Relaxed structures from a DFT study of an O vacancy holding one H in amorphous SnO2

They can include metastable forms and reference structures, such as a clean host or a free molecule. Learned potentials proposed many of the starting structures, and made any amorphous part.

A periodic cell (HO103Sn52, charge +1), relaxed in HSE06:
156
Lattice="12.6788 0 0 0 12.6788 0 0 0 12.6788" pbc="T T T"
O 7.327 0.352 0.004
O 10.492 7.745 0.22
O 8.737 4.707 0.327
O 0.994 10.543 0.421
Sn 2.247 1.475 0.5
O 10.815 2.623 0.753
Sn 4.125 4.005 0.797
Sn 1.844 8.958 1.212
O 11.62 5.581 1.359
O 0.21 7.779 1.374
O 9.082 11.701 1.402
O 6.682 6.677 1.474
O 8.226 9.051 1.476
O 6.102 10.852 1.463
Sn 4.185 11.654 1.547
O 0.801 2.643 1.63
Sn 10.105 4.341 1.601
Sn 0.86 4.658 1.601
Sn 6.203 8.823 1.622
O 3.687 9.738 1.576
O 12.238 12.493 1.68
O 3.583 2.384 1.825
O 5.433 0.515 1.948
O 2.384 12.651 1.87
O 2.778 5.019 2.021
Sn 7.313 12.507 2.043
O 5.7 3.828 2.234
Sn 11.749 1.686 2.349
O 2.602 7.787 2.827
O 8.628 4.29 2.944
Sn 9.348 10.12 2.872
O 11.438 3.612 3.034
Sn 6.836 5.343 2.978
Sn 5.207 2.086 3.123
Sn 12.04 7.357 3.114
Sn 0.998 11.95 3.133
O 7.268 1.649 3.167
O 10.312 8.353 3.181
O 1.541 10.085 3.157
O 9.991 1.368 3.345
O 0.57 5.63 3.423
O 5.487 8.777 3.494
O 4.156 11.294 3.623
O 7.928 11.549 3.732
O 5.094 5.944 3.796
Sn 3.042 6.096 3.805
O 10.778 11.171 3.83
O 0.036 0.858 3.918
Sn 3.439 9.372 3.875
O 10.764 6.16 4.249
O 7.558 6.774 4.231
Sn 8.593 2.732 4.292
O 8.511 9.27 4.577
O 0.103 8.268 4.66
O 4.571 1.395 4.773
Sn 11.921 4.577 4.775
Sn 10.187 0.018 4.917
O 2.691 4.568 4.901
O 2.004 12.508 4.949
Sn 9.345 7.444 4.951
O 7.196 3.957 5.105
Sn 5.721 7.419 5.09
O 3.682 7.686 5.126
O 10.184 3.74 5.441
Sn 3.984 12.267 5.402
Sn 7.479 10.68 5.543
O 0.337 3.147 5.671
Sn 0.804 1.191 5.849
O 8.951 1.44 5.755
O 3.385 10.211 5.819
O 5.947 11.836 6.038
O 11.451 0.959 6.18
O 6.452 9.031 6.159
O 0.218 5.485 6.341
O 9.178 11.518 6.295
Sn 12.285 8.987 6.378
O 2.509 2.212 6.531
O 12.589 10.914 6.453
O 5.92 6.141 6.61
O 8.864 6.249 6.622
O 10.348 8.355 6.558
Sn 1.951 4.19 6.691
Sn 7.397 4.821 6.937
Sn 10.304 2.535 7.029
H 12.362 5.988 6.996
O 1.338 8.087 7.121
O 4.002 0.095 7.434
O 2.915 5.684 7.516
Sn 3.024 9.142 7.489
O 4.616 7.96 7.727
O 0.93 0.551 7.788
O 8.474 3.312 7.825
O 7.483 0.678 8.034
O 7.41 10.735 8.066
Sn 5.855 12.262 8.086
Sn 6.299 9.006 8.19
O 11.555 6.655 8.307
Sn 9.563 7.313 8.318
Sn 9.085 11.975 8.297
Sn 2.793 1.546 8.44
Sn 0.261 11.44 8.356
O 10.06 1.179 8.482
O 5.991 4.602 8.498
Sn 4.554 6.052 8.468
O 12.392 9.246 8.538
O 4.819 10.379 8.521
O 2.184 10.672 8.515
O 7.634 7.736 8.629
O 1.797 3.303 8.729
O 10.79 11.153 8.82
Sn 0.731 7.509 9.069
O 4.511 2.163 9.203
Sn 11.421 4.692 9.207
O 9.276 5.492 9.189
Sn 8.423 1.934 9.422
O 2.623 8.076 9.445
O 0.712 5.596 9.616
Sn 3.49 11.412 9.936
O 2.478 0.371 10.014
O 9.849 8.499 10.009
O 3.737 4.842 10.085
O 5.373 12.315 10.103
Sn 5.388 3.617 10.206
O 5.172 7.163 10.212
Sn 11.382 9.71 10.244
O 8.608 12.629 10.202
O 0.134 11.189 10.411
O 6.823 2.158 10.469
O 12.541 3.277 10.533
Sn 1.796 4.225 10.571
O 9.664 3.023 10.664
O 12.573 8.09 10.866
O 6.842 4.822 11.064
Sn 8.896 5.132 11.112
O 10.949 5.462 11.13
Sn 3.757 8.227 11.196
O 3.699 10.167 11.353
O 8.031 10.205 11.54
Sn 5.678 0.906 11.649
Sn 11.358 2.163 11.563
O 8.053 7.008 11.566
O 10.735 0.333 11.882
O 10.715 10.499 12.008
Sn 8.983 11.866 12.011
O 0.571 0.984 12.13
O 5.098 2.786 12.098
Sn 6.199 6.461 12.076
Sn 9.008 8.645 12.12
O 2.524 3.24 12.195
Sn 12.073 6.747 12.295
O 0.89 5.316 12.359
O 2.373 7.755 12.428
Sn 12.408 11.81 12.374
O 3.932 0.171 12.492
O 5.51 8.328 12.495
O 4.513 5.64 12.581

A periodic cell (HO103Sn52, charge +1), relaxed in r2SCAN:
156
Lattice="12.6788 0 0 0 12.6788 0 0 0 12.6788" pbc="T T T"
O 7.382 0.436 0.031
O 10.47 7.861 0.225
O 8.717 4.787 0.341
O 1.096 10.666 0.448
Sn 2.267 1.527 0.493
O 10.86 2.75 0.786
Sn 4.137 4.077 0.769
Sn 1.878 9.018 1.213
O 0.199 7.911 1.365
O 8.162 9.034 1.423
O 9.075 11.708 1.416
O 11.613 5.734 1.46
O 6.617 6.72 1.491
O 6.138 10.908 1.529
O 0.823 2.702 1.601
Sn 10.113 4.456 1.604
Sn 0.874 4.715 1.627
Sn 6.113 8.857 1.646
O 3.778 9.74 1.569
Sn 4.192 11.69 1.556
O 3.583 2.455 1.812
O 12.256 12.561 1.764
O 2.427 0.052 1.912
O 5.424 0.58 1.925
O 2.805 5.081 2.003
Sn 7.321 12.58 2.049
O 5.706 3.888 2.21
Sn 11.784 1.782 2.385
Sn 9.368 10.049 2.735
O 2.628 7.829 2.812
O 8.658 4.396 2.961
Sn 6.819 5.397 3.012
O 7.241 1.74 3.111
Sn 5.163 2.151 3.123
O 11.54 3.72 3.087
Sn 12.067 7.39 3.107
O 10.277 8.289 3.139
O 1.579 10.142 3.137
Sn 1.033 12.033 3.167
O 9.979 1.416 3.27
O 0.661 5.722 3.455
O 5.49 8.854 3.577
O 4.152 11.333 3.63
O 10.778 11.083 3.726
O 5.08 5.996 3.826
Sn 3.011 6.116 3.809
O 8.009 11.752 3.808
O 0.24 1.14 3.926
Sn 3.418 9.397 3.924
Sn 8.573 2.785 4.226
O 10.796 6.229 4.337
O 7.54 6.823 4.266
O 8.429 9.325 4.428
O 0.128 8.334 4.649
Sn 9.893 12.547 4.71
O 4.52 1.445 4.781
O 2.813 4.471 4.831
Sn 11.877 4.665 4.86
Sn 9.324 7.521 4.95
O 1.934 12.407 5.03
O 7.2 4.009 5.096
Sn 5.691 7.454 5.154
O 3.633 7.69 5.157
O 10.174 3.663 5.386
Sn 3.956 12.297 5.404
Sn 7.398 10.679 5.489
O 8.784 1.372 5.627
O 3.426 10.239 5.851
O 11.263 0.605 5.968
Sn 0.609 0.986 5.951
O 5.917 11.877 6.059
O 6.516 9.038 6.227
O 0.357 5.123 6.338
O 9.083 11.438 6.307
O 2.233 2.226 6.427
Sn 12.289 9.002 6.392
O 10.305 8.475 6.54
O 12.652 10.931 6.479
O 5.968 6.147 6.639
O 8.925 6.292 6.615
Sn 2.144 4.269 6.681
Sn 10.227 2.262 6.826
O 12.263 2.698 6.778
Sn 7.5 4.847 6.954
O 1.361 8.14 7.139
O 3.942 0.141 7.411
O 3.048 5.788 7.471
H 0 2.954 7.623
Sn 3.048 9.225 7.563
O 4.651 8.014 7.687
O 8.619 3.298 7.775
O 0.866 0.54 7.901
O 7.509 0.735 8.017
Sn 5.829 12.369 8.111
O 7.332 10.814 8.228
Sn 9.555 7.394 8.336
Sn 6.283 9.077 8.288
Sn 9.055 11.955 8.308
Sn 2.765 1.58 8.39
O 11.537 6.839 8.399
Sn 0.222 11.412 8.421
O 10.114 1.149 8.455
O 6.123 4.618 8.511
Sn 4.69 6.104 8.453
O 7.617 7.761 8.639
O 12.393 9.32 8.58
O 4.751 10.434 8.561
O 2.172 10.754 8.588
O 1.83 3.372 8.678
O 10.762 11.162 8.876
O 4.568 2.234 8.953
Sn 0.745 7.586 9.076
Sn 11.466 4.861 9.175
O 9.213 5.549 9.167
Sn 8.487 1.97 9.42
O 2.652 8.167 9.459
O 0.785 5.696 9.648
O 3.794 4.863 10.034
Sn 3.458 11.499 10.028
O 2.526 0.525 10.068
Sn 5.411 3.601 10.147
O 9.804 8.578 10.058
O 5.361 12.388 10.125
O 8.634 0.014 10.212
O 5.227 7.245 10.18
Sn 11.375 9.739 10.324
O 6.834 2.157 10.434
O 12.628 3.313 10.536
O 0.13 11.229 10.482
Sn 1.83 4.284 10.568
O 9.668 3.054 10.707
O 12.605 8.171 10.909
O 6.83 4.814 11.093
Sn 8.895 5.144 11.098
O 10.941 5.534 11.166
Sn 3.78 8.279 11.206
O 3.713 10.229 11.427
O 8.035 7.029 11.533
O 8.009 10.294 11.522
Sn 11.41 2.249 11.587
Sn 5.717 0.937 11.695
O 10.745 0.424 11.963
Sn 9.016 11.925 12.017
O 5.079 2.809 12.062
Sn 6.202 6.481 12.077
Sn 8.938 8.684 12.091
O 10.722 10.57 12.088
O 0.585 1.026 12.152
O 2.543 3.311 12.196
Sn 12.058 6.835 12.326
O 0.855 5.377 12.396
O 2.379 7.792 12.429
Sn 12.413 11.866 12.431
O 3.934 0.182 12.479
O 4.463 5.725 12.526
O 5.538 8.382 12.462

A periodic cell (HO103Sn52, charge +1), relaxed in HSE06:
156
Lattice="12.6788 0 0 0 12.6788 0 0 0 12.6788" pbc="T T T"
O 7.36 0.417 0.022
O 10.48 7.898 0.22
O 8.734 4.759 0.326
Sn 2.271 1.536 0.504
O 1.06 10.644 0.452
O 10.874 2.743 0.793
Sn 4.14 4.061 0.771
Sn 1.86 9.023 1.229
O 0.197 7.893 1.386
O 8.163 9.043 1.43
O 9.057 11.706 1.411
O 11.583 5.727 1.455
O 6.63 6.718 1.478
O 6.127 10.897 1.532
O 0.825 2.725 1.611
Sn 10.111 4.435 1.599
Sn 0.873 4.734 1.625
Sn 6.127 8.854 1.634
O 3.745 9.761 1.568
Sn 4.196 11.689 1.558
O 3.605 2.444 1.805
O 12.281 12.575 1.777
O 2.438 0.051 1.904
O 5.431 0.554 1.969
O 2.804 5.07 2.013
Sn 7.317 12.568 2.04
O 5.704 3.882 2.227
Sn 11.799 1.784 2.394
O 2.616 7.833 2.832
Sn 9.348 10.049 2.752
O 8.646 4.381 2.944
Sn 6.828 5.404 2.982
O 7.252 1.734 3.111
Sn 5.181 2.141 3.123
O 11.515 3.713 3.084
Sn 12.049 7.395 3.114
O 10.268 8.3 3.159
O 1.577 10.156 3.15
Sn 1.059 12.048 3.167
O 9.995 1.423 3.276
O 0.622 5.715 3.439
O 5.476 8.82 3.538
O 4.144 11.321 3.638
O 10.744 11.096 3.71
O 5.1 5.982 3.821
Sn 3.043 6.121 3.796
O 8.001 11.741 3.8
O 0.259 1.145 3.929
Sn 3.424 9.396 3.918
Sn 8.575 2.789 4.227
O 10.777 6.234 4.336
O 7.55 6.816 4.255
O 8.429 9.325 4.453
O 0.091 8.316 4.667
Sn 9.897 12.56 4.701
O 4.514 1.431 4.76
O 2.799 4.514 4.841
Sn 11.862 4.675 4.829
Sn 9.322 7.524 4.962
O 1.938 12.42 5.033
O 7.229 4.008 5.121
Sn 5.709 7.443 5.13
O 3.666 7.687 5.142
O 10.188 3.655 5.382
Sn 3.956 12.291 5.4
Sn 7.411 10.698 5.494
O 8.798 1.38 5.617
O 3.409 10.223 5.849
O 11.271 0.613 5.945
Sn 0.611 0.994 5.955
O 5.918 11.877 6.046
O 6.479 9.061 6.186
O 0.337 5.07 6.313
O 9.085 11.464 6.298
O 2.222 2.243 6.436
Sn 12.281 8.981 6.411
O 12.647 10.897 6.496
O 5.986 6.181 6.649
O 8.904 6.311 6.628
O 10.309 8.457 6.551
Sn 2.129 4.273 6.678
Sn 10.228 2.265 6.82
O 12.255 2.662 6.821
Sn 7.499 4.855 6.961
O 1.342 8.12 7.159
O 3.964 0.16 7.394
O 3.065 5.756 7.478
Sn 3.026 9.197 7.548
H 12.659 2.928 7.664
O 4.639 8.024 7.734
O 8.62 3.301 7.777
O 0.893 0.505 7.879
O 7.514 0.73 8.027
Sn 5.84 12.374 8.089
Sn 6.283 9.104 8.226
O 7.345 10.826 8.184
Sn 9.065 11.961 8.305
O 10.099 1.147 8.434
Sn 2.777 1.585 8.383
O 11.526 6.851 8.422
Sn 9.547 7.396 8.354
Sn 0.235 11.395 8.418
O 6.11 4.634 8.507
Sn 4.683 6.106 8.468
O 4.777 10.459 8.528
O 7.628 7.838 8.643
O 12.402 9.316 8.6
O 2.186 10.73 8.569
O 1.83 3.36 8.688
O 10.762 11.152 8.863
O 4.562 2.253 8.953
Sn 0.729 7.581 9.106
Sn 11.462 4.856 9.159
O 9.171 5.574 9.178
Sn 8.492 1.97 9.414
O 2.631 8.163 9.466
O 0.79 5.691 9.659
O 2.553 0.498 10.029
O 3.79 4.849 10.044
Sn 3.488 11.487 9.972
Sn 5.412 3.605 10.144
O 9.813 8.584 10.069
O 5.367 12.406 10.097
O 8.661 0.017 10.212
O 5.188 7.213 10.213
Sn 11.378 9.748 10.327
O 6.837 2.162 10.42
O 0.122 11.238 10.47
O 12.651 3.302 10.599
Sn 1.827 4.269 10.564
O 9.664 3.041 10.708
O 12.588 8.166 10.923
O 6.827 4.824 11.087
Sn 8.89 5.151 11.097
O 10.926 5.544 11.161
Sn 3.766 8.289 11.204
O 3.74 10.232 11.373
O 8.036 10.298 11.541
Sn 11.395 2.261 11.593
O 8.03 7.028 11.561
Sn 5.716 0.939 11.672
O 10.76 0.437 11.972
O 5.083 2.805 12.047
Sn 9.028 11.932 12.019
Sn 6.187 6.483 12.065
Sn 8.94 8.68 12.083
O 10.737 10.603 12.072
O 0.613 1.01 12.172
O 2.546 3.315 12.203
Sn 12.035 6.829 12.333
O 0.844 5.401 12.416
O 2.388 7.823 12.444
Sn 12.424 11.874 12.429
O 3.964 0.199 12.501
O 5.522 8.372 12.476
O 4.481 5.706 12.56

A periodic cell (HO103Sn52, charge +1), relaxed in r2SCAN:
156
Lattice="12.6788 0 0 0 12.6788 0 0 0 12.6788" pbc="T T T"
O 7.385 0.387 0.007
O 10.509 8.09 0.315
O 8.649 4.634 0.369
O 1.122 10.63 0.354
Sn 2.265 1.508 0.484
O 11.055 2.858 0.629
Sn 4.127 4.082 0.759
Sn 1.884 9.042 1.257
O 8.136 8.947 1.407
O 9.033 11.571 1.413
O 6.6 6.682 1.487
O 0.194 7.992 1.513
O 6.126 10.859 1.5
Sn 4.187 11.656 1.526
Sn 10.148 4.434 1.557
O 11.533 5.839 1.609
O 3.803 9.705 1.565
O 0.888 2.654 1.652
Sn 0.86 4.666 1.694
Sn 6.102 8.815 1.663
O 3.608 2.424 1.754
O 12.304 12.499 1.775
O 2.446 0.026 1.894
O 5.424 0.541 1.855
O 2.816 5.025 2.035
Sn 7.316 12.495 2.019
O 5.702 3.865 2.175
Sn 11.78 1.748 2.267
Sn 9.387 9.915 2.701
O 2.661 7.825 2.825
O 8.675 4.395 2.924
O 7.24 1.691 3.003
Sn 6.814 5.354 3.013
Sn 5.179 2.114 3.064
O 11.552 3.686 3.074
O 1.618 10.165 3.137
O 9.987 1.375 3.184
Sn 12.079 7.282 3.225
O 10.269 8.161 3.19
Sn 1.065 12.056 3.197
O 0.723 5.68 3.485
O 5.527 8.872 3.608
O 4.161 11.324 3.618
O 10.76 10.991 3.688
O 5.075 6.016 3.784
Sn 3 6.1 3.822
O 7.976 11.712 3.8
O 0.195 1.122 3.874
Sn 3.432 9.39 3.946
Sn 8.544 2.74 4.112
O 7.545 6.758 4.299
O 8.447 9.264 4.429
O 10.861 6.171 4.502
Sn 9.885 12.475 4.639
O 4.561 1.429 4.739
O 0.17 8.362 4.658
O 2.869 4.524 4.945
O 7.087 3.941 4.956
Sn 11.82 4.485 4.983
Sn 9.333 7.446 4.98
O 1.94 12.486 5.037
Sn 5.693 7.435 5.145
O 3.651 7.696 5.175
O 9.922 3.722 5.341
Sn 7.386 10.628 5.45
Sn 3.959 12.305 5.385
O 8.747 1.308 5.508
O 11.245 0.488 5.944
Sn 0.567 1.119 5.888
O 3.422 10.26 5.851
O 5.907 11.81 6.063
O 12.152 2.839 6.26
O 0.332 5.277 6.344
O 6.572 8.977 6.254
O 9.057 11.396 6.282
O 2.215 2.3 6.428
Sn 12.337 8.975 6.412
O 0.019 10.892 6.482
Sn 10.21 2.201 6.643
O 5.915 6.08 6.593
O 10.349 8.371 6.595
Sn 2.038 4.336 6.735
O 8.881 6.223 6.661
Sn 7.434 4.755 6.816
O 1.435 8.168 7.18
O 3.942 0.139 7.385
O 2.974 5.808 7.617
Sn 3.116 9.286 7.591
O 8.594 3.295 7.702
O 4.683 7.999 7.695
O 0.816 0.605 7.832
O 7.481 0.688 8.012
Sn 5.81 12.301 8.106
O 10.066 1.166 8.304
Sn 2.745 1.586 8.33
Sn 9.58 7.32 8.325
Sn 6.331 9.025 8.316
O 7.348 10.773 8.293
Sn 9.056 11.944 8.27
Sn 4.707 6.09 8.44
Sn 0.22 11.466 8.393
O 6.156 4.606 8.488
O 11.624 6.757 8.476
O 12.401 9.29 8.577
O 4.771 10.406 8.569
O 2.18 10.803 8.607
O 1.842 3.38 8.717
O 7.637 7.659 8.674
O 10.766 11.134 8.811
O 4.553 2.239 8.892
Sn 0.851 7.671 9.117
Sn 8.485 1.976 9.341
O 9.537 5.447 9.277
O 2.717 8.268 9.505
Sn 11.584 5.196 9.733
O 0.901 5.819 9.814
H 11.654 1.186 9.949
O 2.486 0.573 10.033
O 9.832 8.509 10.03
Sn 5.424 3.553 10.095
O 3.857 4.863 10.054
Sn 3.416 11.549 10.097
O 5.331 12.406 10.113
O 8.778 0.056 10.195
O 5.239 7.249 10.19
Sn 11.37 9.74 10.288
O 6.854 2.134 10.419
O 0.114 11.251 10.448
O 12.519 3.612 10.524
Sn 1.924 4.275 10.523
O 9.639 3.103 10.632
O 12.579 8.162 10.929
O 6.806 4.804 11.057
Sn 8.837 5.031 11.153
Sn 3.809 8.307 11.255
Sn 11.41 2.08 11.38
O 10.845 5.685 11.516
O 3.784 10.261 11.456
O 8.041 10.283 11.47
O 8.068 6.959 11.564
Sn 5.722 0.928 11.701
O 5.05 2.799 12.019
O 10.735 10.584 12.01
Sn 9.046 11.915 12.017
Sn 6.194 6.467 12.068
Sn 8.927 8.66 12.066
O 0.598 1.01 12.15
O 2.492 3.333 12.189
O 3.912 0.164 12.43
O 10.672 0.425 12.36
O 2.361 7.832 12.44
Sn 12.395 11.849 12.45
O 0.797 5.458 12.543
O 4.443 5.742 12.531
Sn 12.099 6.995 12.544
O 5.565 8.374 12.46

A periodic cell (HO103Sn52, charge +1), relaxed in HSE06:
156
Lattice="12.6788 0 0 0 12.6788 0 0 0 12.6788" pbc="T T T"
O 10.506 8.177 0.31
O 8.657 4.601 0.368
O 1.084 10.627 0.363
Sn 2.271 1.515 0.478
O 11.068 2.87 0.649
Sn 4.137 4.066 0.748
Sn 1.866 9.056 1.266
O 8.126 8.949 1.416
O 9.01 11.564 1.407
O 6.601 6.675 1.475
O 3.775 9.728 1.548
O 6.114 10.847 1.502
Sn 4.188 11.657 1.522
Sn 10.148 4.439 1.561
O 0.178 8.017 1.55
O 3.631 2.411 1.726
O 0.902 2.66 1.654
Sn 0.882 4.664 1.726
O 11.43 5.908 1.662
Sn 6.104 8.811 1.652
O 12.326 12.528 1.773
O 2.455 0.029 1.878
O 5.426 0.512 1.901
O 2.838 5.006 2.038
Sn 7.306 12.477 2.01
O 5.701 3.857 2.186
Sn 11.797 1.761 2.28
Sn 9.367 9.904 2.714
O 2.665 7.836 2.829
O 8.666 4.377 2.914
O 7.246 1.681 2.999
Sn 6.823 5.357 2.992
Sn 5.19 2.105 3.058
O 11.581 3.704 3.074
O 1.619 10.178 3.142
O 10.009 1.394 3.197
Sn 12.064 7.28 3.247
O 10.261 8.168 3.231
Sn 1.087 12.069 3.182
O 0.732 5.706 3.46
O 5.511 8.842 3.572
O 4.151 11.309 3.62
O 10.725 11.005 3.659
O 5.094 6.005 3.779
Sn 3.024 6.109 3.799
O 7.968 11.703 3.792
O 0.211 1.121 3.874
Sn 3.433 9.387 3.94
Sn 8.535 2.737 4.109
O 7.558 6.748 4.295
O 10.862 6.169 4.538
O 8.447 9.262 4.457
Sn 9.881 12.48 4.624
O 4.548 1.414 4.713
O 0.14 8.35 4.686
O 2.88 4.549 4.927
O 7.103 3.938 4.972
Sn 11.797 4.47 4.99
Sn 9.336 7.442 4.999
O 1.939 12.486 5.03
Sn 5.706 7.425 5.121
O 3.675 7.691 5.157
O 9.917 3.703 5.333
Sn 3.955 12.296 5.374
O 8.75 1.306 5.493
Sn 7.398 10.643 5.453
O 3.412 10.243 5.848
O 11.242 0.484 5.921
Sn 0.56 1.113 5.883
O 5.908 11.811 6.046
O 12.13 2.82 6.25
O 6.531 9 6.218
O 0.346 5.236 6.31
O 9.055 11.415 6.277
O 2.201 2.3 6.42
Sn 12.337 8.948 6.443
O 0.004 10.857 6.509
Sn 10.202 2.186 6.631
O 5.938 6.109 6.599
O 10.358 8.34 6.625
Sn 2.053 4.33 6.699
O 8.869 6.226 6.684
Sn 7.434 4.755 6.815
O 1.424 8.148 7.216
O 3.963 0.147 7.362
O 3 5.758 7.617
Sn 3.103 9.264 7.578
O 8.594 3.295 7.704
O 4.676 8.001 7.731
O 0.827 0.575 7.809
O 7.493 0.68 8.018
Sn 5.825 12.305 8.077
O 10.062 1.163 8.291
Sn 2.753 1.575 8.307
Sn 9.584 7.312 8.348
Sn 6.333 9.043 8.259
O 7.352 10.78 8.259
Sn 9.065 11.944 8.271
Sn 4.712 6.089 8.445
Sn 0.225 11.45 8.396
O 6.151 4.616 8.477
O 11.641 6.743 8.517
O 4.781 10.415 8.536
O 12.404 9.276 8.606
O 2.185 10.781 8.582
O 1.832 3.355 8.693
O 7.651 7.717 8.671
O 10.761 11.119 8.807
O 4.539 2.258 8.877
Sn 0.848 7.672 9.166
Sn 8.497 1.974 9.336
O 9.56 5.462 9.32
O 2.708 8.271 9.516
Sn 11.599 5.233 9.81
O 0.926 5.822 9.873
O 2.515 0.539 9.987
H 11.652 1.216 9.966
O 3.866 4.842 10.042
O 9.84 8.505 10.041
Sn 3.448 11.526 10.027
Sn 5.433 3.549 10.078
O 5.336 12.418 10.075
O 8.794 0.06 10.194
O 5.205 7.219 10.217
Sn 11.371 9.742 10.301
O 6.856 2.131 10.393
O 0.109 11.255 10.434
O 12.518 3.631 10.543
Sn 1.95 4.237 10.47
O 9.628 3.101 10.639
O 6.807 4.81 11.043
O 12.552 8.149 10.959
Sn 8.828 5.023 11.167
Sn 3.802 8.319 11.259
Sn 11.4 2.1 11.395
O 3.801 10.268 11.405
O 8.065 10.292 11.48
O 10.822 5.702 11.566
O 8.06 6.953 11.588
Sn 5.72 0.924 11.668
O 5.051 2.791 11.989
O 10.749 10.635 11.988
Sn 9.054 11.929 12.021
O 0.615 1.013 12.146
Sn 6.178 6.465 12.053
Sn 8.91 8.657 12.058
O 2.485 3.344 12.171
O 3.941 0.181 12.446
O 10.673 0.446 12.368
Sn 12.397 11.869 12.443
O 4.456 5.716 12.536
O 2.367 7.863 12.452
O 5.551 8.362 12.468
O 0.727 5.494 12.637
Sn 12.058 7.02 12.609
O 7.357 0.368 12.675
